Crystal & Space group & System & Functional & Remark & Highest-frequency Γ mode without LO–TO splitting [cm⁻¹] \\
\hline
half-Heusler IrNbGe & F$\bar{4}$3m & - & DFT (PBEsol) & without LO-TO splitting & 223 \\
orthorhombic intermetallic La$_{2}$Cu$_{2}$In & Immm & - & DFT (PBEsol) & without LO-TO splitting & 162 \\
Sc4AsSb2Bi & P2/m & -3.6% biaxial strain in the (001) plane, other dimensions held & DFT (PBEsol) & without LO-TO splitting & 285 \\
trigonal Pt$_{4}$S$_{2}$Se$_{5}$Te & P3m1 & under biaxial strain of +1.5% in the (0001) plane, other dimensions fixed & r²SCAN+D3(BJ) & without LO-TO splitting & 305 \\